DFT-r2SCAN run on amorphous Ga-Zn oxide (Ga:Zn = 1:5), Zn atom (neighbours O at 1.83, 1.88 and 1.90 Å; nearest metal Zn at 2.90 Å; 2.32 Å from the defect) at an O vacancy (charge +2; the missing O was bonded to 4 Zn; nearest metals Zn at 1.9 Å, Zn at 2.0 Å, Zn at 2.3 Å, Zn at 2.4 Å and Ga at 2.9 Å) (remark: such values missed their lab check; a learned potential made the glass) finished: ⁶⁷Zn quadrupolar coupling constant C_Q = 60.0 MHz, quadrupole asymmetry parameter η = 0.31
DFT-r2SCAN run on amorphous Ga-Zn oxide (Ga:Zn = 1:1), Zn atom (bonded to 4 O; 3.55 Å from the defect) at interstitial H (charge +1; as a hydroxyl; nearest metals Zn at 2.3 Å, Zn at 2.3 Å, Ga at 2.4 Å, Zn at 2.5 Å and Ga at 3.0 Å) (remark: such values missed their lab check; a learned potential made the glass) finished: ⁶⁷Zn quadrupolar coupling constant C_Q = 39.1 MHz, quadrupole asymmetry parameter η = 0.20
DFT-r2SCAN run on amorphous In-Ga-Zn oxide (In:Ga:Zn = 1:3:6), Zn atom (bonded to 4 O at 1.90 to 2.15 Å), defect-free, quenched sample 5 (remark: such values missed their lab check; a learned potential made the glass) finished: ⁶⁷Zn quadrupolar coupling constant C_Q = 26.5 MHz, quadrupole asymmetry parameter η = 0.53
HSE06 on r2SCAN geometries run on gallium zinc oxide (amorphous, 1 Ga per 2 Zn), Zn atom (bonded to 3 O; to 4 O without the defect; 2.11 Å from the defect) at an O vacancy holding one H (charge -1; as H on metal; the missing O was bonded to 1 Ga and 3 Zn; nearest metals Zn at 1.3 Å, Ga at 1.7 Å, Zn at 2.0 Å, Zn at 2.1 Å and Zn at 3.2 Å) (remark: such values missed their lab check; a learned potential made the glass; it may ionize in a larger cell; metals trap two of the electrons, and in HSE06 such forms are almost never as stable as charge +1) finished: ⁶⁷Zn quadrupolar coupling constant C_Q = 43.4 MHz
DFT-r2SCAN run on In-Ga-Zn oxide (amorphous, 3:2:1 metal atomic ratio), Zn atom (bonded to 3 O and 1 H; to 4 O without the defect; 1.81 Å from the defect) at an O vacancy holding one H (charge -1; as H on metal; the missing O was bonded to 2 In, 1 Ga and 1 Zn; nearest metals Zn at 1.8 Å, Ga at 2.0 Å, In at 2.2 Å, In at 2.6 Å and In at 3.3 Å) (remark: such values missed their lab check; a learned potential made the glass; it may ionize in a larger cell; metals trap two of the electrons, and in HSE06 such forms are almost never as stable as charge +1; includes a lasting rearrangement of the glass) finished: ⁶⁷Zn quadrupolar coupling constant C_Q = 29.4 MHz, quadrupole asymmetry parameter η = 0.43
HSE06 on r2SCAN geometries run on amorphous In-Ga-Zn oxide (In:Ga:Zn = 2:1:3), Zn atom (bonded to 4 O; 3.75 Å from the defect) at an O vacancy (charge +2; the missing O was bonded to 2 In and 2 Zn; nearest metals In at 2.4 Å, In at 2.4 Å, Zn at 2.6 Å, Zn at 3.4 Å and Zn at 3.5 Å) (remark: such values missed their lab check; a learned potential made the glass) finished: ⁶⁷Zn quadrupolar coupling constant C_Q = 21.8 MHz
LAK on r2SCAN geometries run on amorphous InGaZnO4 (cooled at 3 K/ps), Zn atom (bonded to 3 O and 1 H; to 4 O without the defect; 1.65 Å from the defect) at an O vacancy holding one H (charge -1; as H on metal; the missing O was bonded to 2 In and 1 Zn; nearest metals In at 1.8 Å, In at 1.9 Å, Zn at 2.2 Å, Ga at 3.3 Å and Zn at 3.5 Å) (remark: such values missed their lab check; a learned potential made the glass; it may ionize in a larger cell; metals trap two of the electrons, and in HSE06 such forms are almost never as stable as charge +1; the sign means little, as η is near 1) finished: ⁶⁷Zn quadrupolar coupling constant C_Q = -28.0 MHz
DFT-r2SCAN run on amorphous In-Ga-Zn oxide (In:Ga:Zn = 1:1:2), Zn atom (bonded to 4 O at 1.91 to 2.13 Å), defect-free, quenched sample 8 (remark: such values missed their lab check; a learned potential made the glass) finished: ⁶⁷Zn quadrupolar coupling constant C_Q = 25.1 MHz, quadrupole asymmetry parameter η = 0.13
HSE06 on r2SCAN geometries run on indium zinc oxide (amorphous, 2 In per 1 Zn), Zn atom (bonded to 4 O at 1.93 to 1.99 Å), defect-free, quenched sample 8 (remark: such values missed their lab check; a learned potential made the glass) finished: ⁶⁷Zn quadrupolar coupling constant C_Q = -15.7 MHz
LAK on r2SCAN geometries run on indium zinc oxide (amorphous, 1 In per 2 Zn), Zn atom (bonded to 5 O; to 4 O without the defect; 3.92 Å from the defect) at an O vacancy with one H 3.9 Å away (charge -1; as H on metal; the missing O was bonded to 1 In and 3 Zn; the metals nearest to the vacant site are In at 1.7 Å, Zn at 1.8 Å, In at 2.4 Å, In at 2.5 Å and Zn at 3.2 Å) (remark: such values missed their lab check; a learned potential made the glass; it may ionize in a larger cell; metals trap two of the electrons, and in HSE06 such forms are almost never as stable as charge +1; includes a lasting rearrangement of the glass) finished: ⁶⁷Zn quadrupolar coupling constant C_Q = 22.6 MHz
DFT-r2SCAN run on amorphous In-Zn oxide (In:Zn = 1:3), Zn atom (bonded to 4 O; 2.48 Å from the defect) at interstitial H (charge -1; as a hydroxyl; nearest metals Zn at 2.5 Å, In at 2.5 Å, Zn at 2.6 Å, In at 2.7 Å and Zn at 2.7 Å) (remark: such values missed their lab check; a learned potential made the glass; it may ionize in a larger cell; metals trap two of the electrons, and in HSE06 such forms are almost never as stable as charge +1) finished: ⁶⁷Zn quadrupolar coupling constant C_Q = -28.6 MHz, quadrupole asymmetry parameter η = 0.18
HSE06 on r2SCAN geometries run on indium zinc oxide (amorphous, 1 In per 5 Zn), Zn atom (bonded to 4 O; 3.08 Å from the defect) at interstitial H (charge -1; as H on metal; nearest metals Zn at 1.7 Å, Zn at 1.7 Å, Zn at 1.9 Å, Zn at 3.1 Å and Zn at 3.2 Å) (remark: such values missed their lab check; a learned potential made the glass; usually not the lowest form at this charge; the sign means little, as η is near 1) finished: ⁶⁷Zn quadrupolar coupling constant C_Q = 13.9 MHz
DFT-r2SCAN run on gallium zinc oxide (amorphous, 5 Ga per 1 Zn), Zn atom (bonded to 4 O; 2.94 Å from the defect) at an O vacancy holding two H (charge 0; as two H on metals; the missing O was bonded to 3 Ga; nearest metals Ga at 1.7 Å, Ga at 1.9 Å, Ga at 2.0 Å, Ga at 3.2 Å and Zn at 3.2 Å) (remark: such values missed their lab check; a learned potential made the glass; includes a lasting rearrangement of the glass) finished: ⁶⁷Zn quadrupolar coupling constant C_Q = -13.3 MHz, quadrupole asymmetry parameter η = 0.68
HSE06 on r2SCAN geometries run on gallium zinc oxide (amorphous, 2 Ga per 1 Zn), Zn atom (bonded to 4 O; 2.46 Å from the defect) at interstitial H (charge +1; as a hydroxyl; nearest metals Ga at 2.4 Å, Zn at 2.5 Å, Ga at 2.5 Å, Ga at 2.6 Å and Zn at 3.3 Å) (remark: such values missed their lab check; a learned potential made the glass) finished: ⁶⁷Zn quadrupolar coupling constant C_Q = 8.7 MHz
DFT-r2SCAN run on amorphous In-Ga-Zn oxide (In:Ga:Zn = 1:3:2), Zn atom (bonded to 4 O; 2.70 Å from the defect) at interstitial H (charge -1; as a hydroxyl; nearest metals Ga at 2.4 Å, Ga at 2.7 Å, Ga at 2.7 Å, Zn at 2.7 Å and Zn at 2.7 Å) (remark: such values missed their lab check; a learned potential made the glass; metals trap two of the electrons, and in HSE06 such forms are almost never as stable as charge +1; includes a lasting rearrangement of the glass) finished: ⁶⁷Zn quadrupolar coupling constant C_Q = 18.4 MHz, quadrupole asymmetry parameter η = 0.35
HSE06 on r2SCAN geometries run on In-Ga-Zn oxide (amorphous, 5:1:3 metal atomic ratio), Zn atom (bonded to 3 O and 1 H; to 4 O without the defect; 1.74 Å from the defect) at an O vacancy holding one H (charge +1; as H on metal; the missing O was bonded to 1 In, 1 Ga and 1 Zn; nearest metals Ga at 1.7 Å, Zn at 1.8 Å, In at 2.3 Å, Zn at 3.4 Å and In at 3.5 Å) (remark: such values missed their lab check; a learned potential made the glass; the sign means little, as η is near 1) finished: ⁶⁷Zn quadrupolar coupling constant C_Q = -21.1 MHz
HSE06 on r2SCAN geometries run on amorphous In-Ga-Zn oxide (In:Ga:Zn = 5:1:6), Zn atom (bonded to 4 O at 1.92 to 2.01 Å), defect-free, quenched sample 6 (remark: such values missed their lab check; a learned potential made the glass) finished: ⁶⁷Zn quadrupolar coupling constant C_Q = 29.8 MHz
LAK on r2SCAN geometries run on In-Ga-Zn oxide (amorphous, 1:2:1 metal atomic ratio), Zn atom (bonded to 3 O; to 4 O without the defect; 1.83 Å from the defect) at an O vacancy (charge 0; the missing O was bonded to 1 In, 1 Ga and 1 Zn; nearest metals Ga at 1.6 Å, Zn at 1.8 Å, In at 2.5 Å, Zn at 3.2 Å and Ga at 3.3 Å) (remark: such values missed their lab check; a learned potential made the glass; the sign means little, as η is near 1) finished: ⁶⁷Zn quadrupolar coupling constant C_Q = -16.1 MHz
DFT-r2SCAN run on amorphous In-Ga-Zn oxide (In:Ga:Zn = 3:1:2), Zn atom (bonded to 4 O and 1 H; to 4 O without the defect; 1.90 Å from the defect) at two interstitial H from a split H2 (charge 0; as one H on metal and a hydroxyl; the metals nearest to either H are Zn at 1.6 Å, Zn at 1.9 Å, Ga at 2.3 Å, Zn at 2.5 Å and In at 2.7 Å) (remark: such values missed their lab check; a learned potential made the glass; includes a lasting rearrangement of the glass) finished: ⁶⁷Zn quadrupolar coupling constant C_Q = -28.5 MHz, quadrupole asymmetry parameter η = 0.29
HSE06 on r2SCAN geometries run on In-Ga-Zn oxide (amorphous, 4:1:1 metal atomic ratio), Zn atom (bonded to 4 O at 1.88 to 2.05 Å), defect-free, quenched sample 7 (remark: such values missed their lab check; a learned potential made the glass) finished: ⁶⁷Zn quadrupolar coupling constant C_Q = 21.9 MHz
HSE06 on r2SCAN geometries run on amorphous In-Ga-Zn oxide (In:Ga:Zn = 2:1:1), Zn atom (neighbours O at 1.98, 2.01, 2.08 and 2.12 Å; H at 1.68 Å; nearest metal Zn at 2.74 Å; 1.68 Å from the defect) at an O vacancy holding one H (charge -1; as H on metal; the missing O was bonded to 1 In, 1 Ga and 1 Zn; nearest metals Ga at 1.5 Å, In at 1.9 Å, Zn at 2.4 Å, Ga at 3.4 Å and Ga at 3.6 Å) (remark: such values missed their lab check; a learned potential made the glass; it may ionize in a larger cell; metals trap two of the electrons, and in HSE06 such forms are almost never as stable as charge +1) finished: ⁶⁷Zn quadrupolar coupling constant C_Q = 12.1 MHz, quadrupole asymmetry parameter η = 0.65
HSE06 on r2SCAN geometries run on amorphous In-Ga-Zn oxide (In:Ga:Zn = 1:1:4), Zn atom (bonded to 4 O; 3.94 Å from the defect) at an O vacancy holding one H (charge -1; as H on metal; the missing O was bonded to 1 In and 2 Zn; nearest metals Zn at 1.6 Å, Zn at 1.8 Å, In at 1.8 Å, In at 2.8 Å and Zn at 2.8 Å) (remark: such values missed their lab check; a learned potential made the glass; metals trap two of the electrons, and in HSE06 such forms are almost never as stable as charge +1; the sign means little, as η is near 1) finished: ⁶⁷Zn quadrupolar coupling constant C_Q = -12.4 MHz
HSE06 on r2SCAN geometries run on In-Ga-Zn oxide (amorphous, 1:4:1 metal atomic ratio), Zn atom (with a share of the trapped electrons; neighbours O at 1.89, 1.96 and 2.49 Å; nearest metal Ga at 2.40 Å; 1.46 Å from the defect) at an O vacancy (charge 0; the missing O was bonded to 1 Ga and 2 Zn; nearest metals Zn at 1.5 Å, Ga at 1.7 Å, Zn at 1.9 Å, Ga at 3.2 Å and In at 3.6 Å) (remark: such values missed their lab check; a learned potential made the glass; includes a lasting rearrangement of the glass) finished: ⁶⁷Zn quadrupolar coupling constant C_Q = 44.4 MHz, quadrupole asymmetry parameter η = 0.33